First-principles data

| Crystal | System | Theory | Remark | Result |
|---|---|---|---|---|
| reactant complex of the gas-phase reaction Hf(N(CH3)2)4 + cyclo[NHSiH2NHSiH2] → Hf(cyclo[NSiH2NHSiH2])(N(CH3)2)3 + HN(CH3)2 | singlet; second reactant: a molecular model of a silazane ring of two Si; surface modeled: silicon nitride | ωB97X-D3(BJ) | a structure keeps a stray imaginary mode | S − S(separated reactants) at 298 K and 1 bar -221.8 J/(mol K) |
| Ge–H bond cleavage in the germanium cluster model GeH(GeH₃)₂-H by OH⁻ in aqueous solution | 2 added explicit waters, c(etchant) = 1 mol/L, along the associative path | ωB97M-V/SMD//B3LYP-D4 | this method missed its lab check | G(reactant complex) − G(separated reactants) at 25 °C 29.0 kJ/mol; Gibbs free energy change at 25 °C from the separated reactants to transition state 1 (Ge-O bond-forming step) 81.3 kJ/mol; Gibbs free energy of the first intermediate (adduct) relative to the separated reactants at 25 °C 77.7 kJ/mol; G_rel of intermediate 2 after bond scission and attachment of a new group to the center (25 °C, reference: separated reactants) 109.1 kJ/mol; free energy of the H-transfer transition state TS3 relative to the isolated reactants at 25 °C 110.5 kJ/mol; relative Gibbs energy of the post-reaction complex (25 °C, separated reactants as zero) 19.1 kJ/mol |
| amorphous In-Ga-Zn oxide (In:Ga:Zn = 1:1:2) | hydroxyl's H at interstitial H (charge -1; with two electrons trapped on metals) | r²SCAN | such values missed their lab check, which had only other elements; a learned potential made the glass; some sites may ionize in a larger cell; some sites aren't minima in HSE06; most sites include a lasting rearrangement of the glass; most sites are probably less stable than at charge +1 | mean abs(C_Q) for ²H over 21 sites 0.247 MHz; min. absolute ²H QCC (C_Q, 21 sites) 0.128 MHz; maximum magnitude of the ²H quadrupolar coupling constant C_Q over 21 sites 0.303 MHz; 1σ spread in the magnitude of C_Q(²H) across 21 sites 0.049 MHz; size of the quadrupole coupling C_Q of ²H (mean over the 4 sites where its O is bonded to 1 In, 1 Ga and 1 Zn) 0.216 MHz; site-averaged ²H NMR quadrupolar coupling magnitude C_Q (9 sites whose oxygen is bonded to 1 indium and 2 zinc neighbours) 0.252 MHz |
| gaseous LaI3 | name: lanthanum triiodide | r2SCAN-D4//ωB97X-D3(BJ) | not checked against measurements; probably a little low, as the bonds to iodine come out too short | electron affinity (vertical) 1.70 eV; anion VDE 1.88 eV |
| bare W(110) | reaction SiH(NMe2)3 → SiH(NMe2)2* + NMe2* (SiH(NMe2)3 = tris(dimethylamino)silane), 1.13 nm² cell, gas at 10 Pa | transition-state theory on optB88-vdW//r2SCAN+rVV10 | r2SCAN+rVV10 missed its lab check on sticking probabilities; with estimated vibrations | log10 of the first-order rate constant for reaction of the adsorbed species, in s⁻¹, at 250 °C 11.3 |
| methylated amorphous SiO2 (a model of SiOCH), with 2.8 Si-CH3 and 1.4 OH per nm², carrying the product of O-H* + RuCpEt(CO)2 → O-RuEt(CO)2* + CpH | reaction RuEt(CO)2* + H2 → RuH(CO)2* + C2H6, 10 Pa gas pressure, 1.45 nm² cell | transition-state theory on rev-vdW-DF2//r2SCAN+rVV10 | not checked against measurements; one patch of a glass that a learned potential made; the adsorbed molecule has a nearly broken bond; the slab may have a lower form | k_B T² d ln k/dT for the reaction from the adsorbed state at 250 °C 0.05 eV; log10 of the first-order rate constant for reaction of the adsorbed species, in s⁻¹, at 250 °C 12.0 |
| H-loss channel forming InHI⁻ in DEA to gaseous InH₂I | - | ωB97M-V//ωB97X-D3(BJ) | not checked against measurements | thermodynamic threshold (T = 0 K) 0.58 eV |
| gas-phase reaction AlCl2(OiPr) → AlCl(OiPr) + Cl | - | r2SCAN-D4//PBE0-D3(BJ) | not checked against measurements | bond dissociation enthalpy (BDE) at 298 K 481.1 kJ/mol |